Crystal, Symmetry, Case, Method, Remark, Result
ZrTi3VN5 (zirconium titanium vanadium nitride), "I4mm, no. 107", "(110) slab, film 6.5 angstroms in thickness", DFT (r2SCAN), doubtful, spin polarisation near the Fermi level -8.44 %
SnGeSeTe, "R3m, no. 160", "neutral Sn vacancy, 28 atoms per supercell", DFT-PBE, -, calculated width of the largest electronic gap close to EF 0.606 eV; calculated gap between the highest occupied and lowest unoccupied levels 0.000 eV
BaSrF2I2, "R-3m, no. 166", -, DFT-PBEsol, -, V/N 31.6 Å3/atom
Bi2Te3 (bismuth telluride), "R-3m, no. 166", "two-dimensional crystal, 3-layer stack", r2SCAN+rVV10, -, energy of cleavage 0.30 J m⁻²
GaAlAsBi, "R3m, no. 160", -, DFT (LDA), doubtful: it includes the strain energy of another functional's geometry, formation energy per atom -0.06 eV/atom
MgZn2Se3 (magnesium zinc selenide), "P3m1, no. 156", -, SevenNet-l3i5 (machine-learned potential), -, V/N 24.8 Å3/atom
ThSi2-type barium digermanide, -, "(110) slab, film 8.3 angstroms in thickness", BLYP, -, workfunction 2.49 eV
TiBiAl2O6 (titanium bismuth aluminum oxide), "R3, no. 146", -, DFT-PBE, -, V/N 10.6 Å3/atom
AlGaSb2 (aluminum gallium antimonide), "Cm, no. 8", -, DFT (r2SCAN), -, CBM effective mass 0.09 m₀
intermetallic Ta2NbWMo2, "Cmm2, no. 35", "(010) slab, film 9.2 angstroms in thickness", r2SCAN+D3(BJ), -, workfunction 4.69 eV
AgCuAl2, Cm, "(010) surface, 8.9 Å film", PET-OMAD-S (machine-learned potential), -, surface energy per unit area 1.21 J m⁻²
MgZnO2 (magnesium zinc oxide), "Cm, no. 8", "Fe atom occupying a Zn lattice site (site 2 of 4), doped with 12.5% iron", DFT-PBE, "doubtful: the moment doesn't fit the electron count, so bands are partly filled on this k-mesh", total magnetic moment per cell 4.146 μB; largest single-site spin moment (m_max) 3.558 μB
Ga3P2As, "Imm2, no. 44", -, HSE06@PBE, -, calculated minimum direct band gap 2.226 eV
Cd3SSe2, "Immm, no. 71", "(001) slab, film 11.8 angstroms in thickness", DFT (r2SCAN), -, surface energy per unit area 0.55 J m⁻²
NiCo2Ge2 (nickel cobalt germanide), "P3m1, no. 156", -, DFT (LDA), -, V/N 12.2 Å3/atom
TiO2 (titanium dioxide), "Fd-3m, no. 227", "N atom occupying an O lattice site, 1-in-16 replacement", DFT-PBEsol, -, lattice constant a 8.369 angstrom; average distance from the impurity site to the 2 nearest atoms 1.876 angstrom; lattice volume change on a per-atom basis 0.924 %